Computed values

amorphous mixed oxide of indium, gallium and zinc in the atomic proportions 4:1:1, O atom (bonded to 1 In, 1 Ga and 2 Zn; 2.86 Å from the defect) at an O vacancy holding two H (charge +2; as one H on metal and a hydroxyl; the missing O was bonded to 3 In and 1 Zn; nearest metals In at 2.1 Å, In at 2.3 Å, Zn at 2.3 Å, In at 2.6 Å and Ga at 3.3 Å) by LAK on r2SCAN geometries (remark: such values missed their lab check; a learned potential made the glass) => ¹⁷O quadrupole coupling constant (C_Q) 3.89 MHz
amorphous In-Zn-O with In:Zn = 5:1, O atom (bonded to 3 In and 1 Zn at 2.07 to 2.25 Å), non-defective cell, melt-quench realization 7 by r²SCAN (remark: such values missed their lab check; a learned potential made the glass) => ¹⁷O quadrupole coupling constant (C_Q) 1.55 MHz, asymmetry parameter η of the electric field gradient tensor 0.86
amorphous Ga-Zn oxide (Ga:Zn = 1:1), O atom (of a hydroxyl; neighbours Ga at 1.89 Å (which has 4 O), Ga at 2.15 Å (5 O); H at 0.999 Å; 1.0 Å from the defect) at interstitial H (charge +1; as a hydroxyl; nearest metals Ga at 2.4 Å, Zn at 2.6 Å, Zn at 2.6 Å, Ga at 2.6 Å and Zn at 2.7 Å) by LAK on r2SCAN geometries (remark: such values missed their lab check; a learned potential made the glass) => ¹⁷O quadrupole coupling constant (C_Q) 6.34 MHz, asymmetry parameter η of the electric field gradient tensor 0.33
amorphous mixed oxide of indium, gallium and zinc in the atomic proportions 1:1:2, O atom (bonded to 1 Ga and 3 Zn; 3.55 Å from the defect) at two interstitial H from a split H2 (charge 0; as one H on metal and a hydroxyl; the metals nearest to either H are Zn at 1.6 Å, Zn at 2.5 Å, In at 2.6 Å, In at 2.6 Å and In at 2.8 Å) by LAK on r2SCAN geometries (remark: such values missed their lab check; a learned potential made the glass; the sign means little, as η is near 1) => ¹⁷O quadrupole coupling constant (C_Q) -1.12 MHz
amorphous mixed oxide of indium, gallium and zinc in the atomic proportions 3:2:1, O atom (bonded to 3 In at 2.03 to 2.07 Å), non-defective cell, melt-quench realization 4 by HSE06 on r2SCAN geometries (remark: such values missed their lab check; a learned potential made the glass) => ¹⁷O quadrupole coupling constant (C_Q) 5.85 MHz
amorphous mixed oxide of indium, gallium and zinc in the atomic proportions 5:1:3, O atom (bonded to 1 In, 1 Ga and 2 Zn; 2.51 Å from the defect) at an O vacancy holding one H (charge -1; as H on metal; the missing O was bonded to 1 In, 1 Ga and 1 Zn; nearest metals Zn at 1.5 Å, In at 2.1 Å, Ga at 2.5 Å, Zn at 3.3 Å and Zn at 3.4 Å) by LAK on r2SCAN geometries (remark: such values missed their lab check; a learned potential made the glass; it may ionize in a larger cell; metals trap two of the electrons, and in HSE06 such forms are almost never as stable as charge +1; the sign means little, as η is near 1) => ¹⁷O quadrupole coupling constant (C_Q) 1.52 MHz
amorphous In-Ga oxide (In:Ga = 2:1), O atom (bonded to 4 In at 2.09 to 2.32 Å), defect-free, quenched sample 5 by r²SCAN (remark: such values missed their lab check; a learned potential made the glass; the sign means little, as η is near 1) => ¹⁷O quadrupole coupling constant (C_Q) -1.41 MHz, asymmetry parameter η of the electric field gradient tensor 0.98
amorphous mixed oxide of indium, gallium and zinc in the atomic proportions 1:3:2, O atom (bonded to 1 In and 2 Ga; 2.90 Å from the defect) at an O vacancy (charge 0; the missing O was bonded to 1 In and 2 Zn; nearest metals Zn at 1.8 Å, In at 1.8 Å, Zn at 1.8 Å, In at 3.4 Å and In at 3.4 Å) by HSE06 on r2SCAN geometries (remark: such values missed their lab check; a learned potential made the glass) => ¹⁷O quadrupole coupling constant (C_Q) 3.94 MHz
amorphous In-Ga-O with In:Ga = 1:2, O atom (bonded to 2 In and 2 Ga; 3.08 Å from the defect) at interstitial H (charge -1; as a hydroxyl; nearest metals Ga at 2.5 Å, Ga at 2.6 Å, In at 2.8 Å, In at 3.0 Å and In at 3.1 Å) by LAK on r2SCAN geometries (remark: such values missed their lab check; a learned potential made the glass; metals trap two of the electrons, and in HSE06 such forms are almost never as stable as charge +1; includes a lasting rearrangement of the glass) => ¹⁷O quadrupole coupling constant (C_Q) 1.62 MHz
amorphous In-Ga-O with In:Ga = 3:1, O atom (bonded to 3 In; 3.36 Å from the defect) at an O vacancy (charge 0; the missing O was bonded to 3 In; nearest metals In at 1.6 Å, In at 2.2 Å, In at 2.6 Å, In at 2.8 Å and Ga at 3.0 Å) by LAK on r2SCAN geometries (remark: such values missed their lab check; a learned potential made the glass) => ¹⁷O quadrupole coupling constant (C_Q) 4.16 MHz
amorphous In-Zn oxide (In:Zn = 1:2), O atom (bonded to 1 In and 3 Zn; 3.32 Å from the defect) at interstitial H (charge -1; as a hydroxyl; nearest metals Zn at 2.2 Å, Zn at 2.5 Å, Zn at 2.6 Å, In at 2.8 Å and In at 2.9 Å) by HSE06 on r2SCAN geometries (remark: such values missed their lab check; a learned potential made the glass; it may ionize in a larger cell; metals trap two of the electrons, and in HSE06 such forms are almost never as stable as charge +1; the sign means little, as η is near 1) => ¹⁷O quadrupole coupling constant (C_Q) -2.03 MHz
amorphous In-Zn oxide (In:Zn = 2:1), O atom (bonded to 3 In and 1 Zn; 3.15 Å from the defect) at an O vacancy (charge +2; the missing O was bonded to 4 In and 1 Zn; nearest metals In at 2.3 Å, In at 2.3 Å, Zn at 2.4 Å, In at 2.4 Å and In at 2.5 Å) by HSE06 on r2SCAN geometries (remark: such values missed their lab check; a learned potential made the glass) => ¹⁷O quadrupole coupling constant (C_Q) -3.21 MHz